Calculations on an O atom (of a hydroxyl; neighbours In at 2.11 Å (which has 6 O), Zn at 2.13 Å (5 O); H at 1.008 Å; 1.01 Å from the defect) at interstitial H (charge +1; as a hydroxyl; nearest metals In at 2.5 Å, In at 2.6 Å, Zn at 2.6 Å, In at 2.7 Å and Zn at 2.7 Å) in amorphous In-Ga-Zn-O (In:Ga:Zn = 5:1:3) with r²SCAN with half a core hole (remark: such values missed their lab check; a learned potential made the glass) yield an O K-edge absorption onset shift relative to the same atom without the defect of 1.86 eV and an O K-edge XAS centroid shift vs. the same atom in the defect-free structure of 1.99 eV. With r²SCAN with half a core hole, we obtain for an O atom (neighbours Ga at 1.85 Å (which has 4 O), Ga at 1.87 Å (4 O), Ga at 1.91 Å (4 O); 2.35 Å from the defect) at an O vacancy (charge +2; the missing O was bonded to 4 Ga; nearest metals Ga at 2.1 Å, Ga at 2.1 Å, Ga at 2.1 Å, Ga at 2.2 Å and Ga at 3.3 Å) in a-InGaO (In:Ga = 1:2) (remark: such values missed their lab check; a learned potential made the glass) an O K-edge absorption onset shift relative to the same atom without the defect of -0.01 eV and an O K-edge XAS centroid shift vs. the same atom in the defect-free structure of 0.06 eV. Calculations on an O atom (neighbours Ga at 1.85 Å (which has 4 O), Ga at 1.87 Å (4 O), In at 2.12 Å (5 O); 2.42 Å from the defect) at an O vacancy (charge +2; the missing O was bonded to 2 In and 1 Ga; nearest metals Ga at 2.1 Å, In at 2.2 Å, In at 2.3 Å, In at 3.2 Å and Zn at 3.3 Å) in amorphous In-Ga-Zn-O (In:Ga:Zn = 3:1:1) with r²SCAN with a full core hole (remark: such values missed their lab check; a learned potential made the glass; includes a lasting rearrangement of the glass) yield an O K-edge absorption onset shift relative to the same atom without the defect of 0.25 eV and an O K-edge XAS centroid shift vs. the same atom in the defect-free structure of -0.09 eV. Calculations on an O atom (neighbours Ga at 1.86 Å (which has 4 O), Ga at 1.93 Å (4 O), Ga at 1.97 Å (4 O); 1.86 Å from the defect) at an O vacancy (charge +2; the missing O was bonded to 2 Ga and 1 Zn; nearest metals Ga at 2.0 Å, Ga at 2.4 Å, Zn at 2.7 Å, Ga at 3.5 Å and Ga at 3.7 Å) in a-GaZnO (Ga:Zn = 1:1) with r²SCAN with a full core hole (remark: such values missed their lab check; a learned potential made the glass) yield an O K-edge absorption onset shift relative to the same atom without the defect of -0.51 eV and an O K-edge XAS centroid shift vs. the same atom in the defect-free structure of -0.01 eV. Calculations on an O atom (of a hydroxyl; neighbours Ga at 1.92 Å (which has 5 O), In at 2.18 Å (5 O); H at 0.980 Å; 0.98 Å from the defect) at interstitial H (charge +1; as a hydroxyl; nearest metals Ga at 2.5 Å, In at 2.6 Å, Zn at 2.7 Å, Ga at 2.9 Å and Ga at 3.3 Å) in amorphous In-Ga-Zn oxide (In:Ga:Zn = 1:3:2) with LAK with a full core hole on r²SCAN geometries (remark: such values missed their lab check; a learned potential made the glass) yield an O K-edge absorption onset shift relative to the same atom without the defect of 2.08 eV and an O K-edge XAS centroid shift vs. the same atom in the defect-free structure of 0.58 eV. With LAK with a full core hole on r²SCAN geometries, we obtain for an O atom (of a hydroxyl; neighbours Zn at 1.97 Å (which has 4 O), In at 2.11 Å (5 O); H at 0.967 Å; 0.97 Å from the defect) at interstitial H (charge +1; as a hydroxyl; nearest metals Zn at 2.5 Å, In at 2.6 Å, Ga at 2.6 Å, In at 3.3 Å and Ga at 3.4 Å) in amorphous In-Ga-Zn oxide (In:Ga:Zn = 4:2:3) (remark: such values missed their lab check; a learned potential made the glass; includes a lasting rearrangement of the glass) an O K-edge absorption onset shift relative to the same atom without the defect of 1.32 eV and an O K-edge XAS centroid shift vs. the same atom in the defect-free structure of 0.72 eV. With r²SCAN with a full core hole, we obtain for an O atom (neighbours Zn at 1.89 Å (which has 3 O), Zn at 1.96 Å (4 O), Zn at 2.00 Å (4 O), Zn at 2.04 Å (4 O); 2.74 Å from the defect) at an O vacancy (charge +2; the missing O was bonded to 1 In and 3 Zn; nearest metals Zn at 2.0 Å, Zn at 2.5 Å, In at 2.5 Å, Zn at 2.9 Å and Zn at 3.2 Å) in low-density non-crystalline InGaZnO₄ (mass density 4.75 g/cm³) (remark: such values missed their lab check; a learned potential made the glass) an O K-edge absorption onset shift relative to the same atom without the defect of 0.09 eV and an O K-edge XAS centroid shift vs. the same atom in the defect-free structure of -0.11 eV. Calculations on an O atom (of a hydroxyl; neighbours In at 2.24 Å (which has 6 O), In at 2.25 Å (5 O), Zn at 2.27 Å (5 O); H at 0.970 Å; 0.97 Å from the defect) at interstitial H (charge +1; as a hydroxyl; nearest metals In at 2.6 Å, In at 2.6 Å, Zn at 2.7 Å, Zn at 2.7 Å and In at 3.0 Å) in amorphous In-Ga-Zn oxide (In:Ga:Zn = 5:1:6) with r²SCAN with half a core hole (remark: such values missed their lab check; a learned potential made the glass) yield an O K-edge absorption onset shift relative to the same atom without the defect of 2.33 eV and an O K-edge XAS centroid shift vs. the same atom in the defect-free structure of 1.44 eV. Calculations on an O atom (of a hydroxyl; neighbours Ga at 1.87 Å (which has 4 O), Ga at 1.99 Å (5 O); H at 0.969 Å; 0.97 Å from the defect) at interstitial H (charge +1; as a hydroxyl; nearest metals Ga at 2.4 Å, Ga at 2.5 Å, Ga at 2.6 Å, Ga at 3.0 Å and Ga at 3.4 Å) in a-InGaO (In:Ga = 1:5) with LAK with a full core hole on r²SCAN geometries (remark: such values missed their lab check; a learned potential made the glass) yield an O K-edge absorption onset shift relative to the same atom without the defect of 1.38 eV and an O K-edge XAS centroid shift vs. the same atom in the defect-free structure of 0.62 eV. Calculations on an O atom (neighbours In at 2.09 Å (which has 4 O), In at 2.13 Å (4 O), In at 2.26 Å (6 O), In at 2.34 Å (6 O); 2.61 Å from the defect) at an O vacancy (charge +2; the missing O was bonded to 3 In and 1 Zn; nearest metals Zn at 2.5 Å, In at 2.6 Å, In at 2.7 Å, In at 2.7 Å and In at 3.0 Å) in a-InZnO (In:Zn = 5:1) with LAK with a full core hole on r²SCAN geometries (remark: such values missed their lab check; a learned potential made the glass) yield an O K-edge absorption onset shift relative to the same atom without the defect of -0.47 eV and an O K-edge XAS centroid shift vs. the same atom in the defect-free structure of -0.22 eV. Calculations on an O atom (neighbours Ga at 1.84 Å (which has 4 O), In at 2.19 Å (5 O), In at 2.44 Å (5 O), In at 2.44 Å (6 O); 2.33 Å from the defect) at an O vacancy (charge 0; the missing O was bonded to 2 In and 2 Ga; nearest metals Ga at 1.6 Å, In at 2.1 Å, Ga at 2.2 Å, In at 2.4 Å and Ga at 3.4 Å) in a-InGaO (In:Ga = 2:1) with LAK with a full core hole on r²SCAN geometries (remark: such values missed their lab check; a learned potential made the glass; the structure isn't a minimum in HSE06) yield an O K-edge absorption onset shift relative to the same atom without the defect of -0.31 eV and an O K-edge XAS centroid shift vs. the same atom in the defect-free structure of -0.17 eV. With r²SCAN with half a core hole, we obtain for an O atom (of a hydroxyl; neighbours Ga at 1.91 Å (which has 5 O), In at 2.16 Å (6 O); H at 0.979 Å; 0.98 Å from the defect) at interstitial H (charge +1; as a hydroxyl; nearest metals Ga at 2.4 Å, Ga at 2.7 Å, In at 2.7 Å, Zn at 2.8 Å and Ga at 2.9 Å) in amorphous In-Ga-Zn oxide (In:Ga:Zn = 2:3:1) (remark: such values missed their lab check; a learned potential made the glass) an O K-edge absorption onset shift relative to the same atom without the defect of 2.15 eV and an O K-edge XAS centroid shift vs. the same atom in the defect-free structure of 1.31 eV. With r²SCAN with a full core hole, we obtain for an O atom (neighbours Ga at 1.84 Å (which has 4 O), Zn at 1.91 Å (3 O), Zn at 1.92 Å (4 O); 3.41 Å from the defect) at an O vacancy (charge +2; the missing O was bonded to 1 Ga and 3 Zn; nearest metals Zn at 2.3 Å, Zn at 2.8 Å, Zn at 3.3 Å, Zn at 3.3 Å and Zn at 3.6 Å) in amorphous Ga-Zn oxide (Ga:Zn = 1:2) (remark: such values missed their lab check; a learned potential made the glass; includes a lasting rearrangement of the glass) an O K-edge absorption onset shift relative to the same atom without the defect of 0.40 eV and an O K-edge XAS centroid shift vs. the same atom in the defect-free structure of 0.18 eV. With LAK with a full core hole on r²SCAN geometries, we obtain for an O atom (of a hydroxyl; neighbours Zn at 1.98 Å (which has 4 O), Zn at 2.15 Å (5 O), In at 2.33 Å (6 O); H at 0.983 Å; 0.98 Å from the defect) at interstitial H (charge +1; as a hydroxyl; nearest metals Zn at 2.4 Å, Zn at 2.4 Å, Zn at 2.5 Å, In at 2.8 Å and Ga at 2.8 Å) in amorphous In-Ga-Zn-O (In:Ga:Zn = 1:3:6) (remark: such values missed their lab check; a learned potential made the glass; includes a lasting rearrangement of the glass) an O K-edge absorption onset shift relative to the same atom without the defect of 1.91 eV and an O K-edge XAS centroid shift vs. the same atom in the defect-free structure of 0.93 eV. Calculations on an O atom (neighbours Ga at 1.83 Å (which has 4 O), Ga at 1.92 Å (4 O), Ga at 1.96 Å (3 O); 3.3 Å from the defect) at an O vacancy (charge 0; the missing O was bonded to 3 In and 1 Ga; nearest metals Ga at 1.6 Å, In at 2.1 Å, In at 2.6 Å, In at 2.6 Å and Ga at 3.6 Å) in amorphous In-Ga oxide (In:Ga = 1:1) with LAK with a full core hole on r²SCAN geometries (remark: such values missed their lab check; a learned potential made the glass) yield an O K-edge absorption onset shift relative to the same atom without the defect of -0.39 eV and an O K-edge XAS centroid shift vs. the same atom in the defect-free structure of -0.02 eV. Calculations on an O atom (of a hydroxyl; neighbours Ga at 1.87 Å (which has 4 O), Zn at 2.02 Å (4 O); H at 0.970 Å; 0.97 Å from the defect) at interstitial H (charge +1; as a hydroxyl; nearest metals Ga at 2.5 Å, Zn at 2.5 Å, Zn at 2.6 Å, In at 2.8 Å and Ga at 3.0 Å) in amorphous In-Ga-Zn-O (In:Ga:Zn = 1:2:1) with LAK with a full core hole on r²SCAN geometries (remark: such values missed their lab check; a learned potential made the glass) yield an O K-edge absorption onset shift relative to the same atom without the defect of 1.81 eV and an O K-edge XAS centroid shift vs. the same atom in the defect-free structure of 0.87 eV.